DFT results

HSE run on La2OS2 [Cmc21] finished: theoretical smallest direct gap = 3.17 eV, theoretical band gap in the presence of spin-orbit coupling = 3.06 eV